First-principles data

CoSCl (C2/m) | HSE | calculated smallest direct gap: 2.54 eV | calculated E_gap with SO coupling: 2.43 eV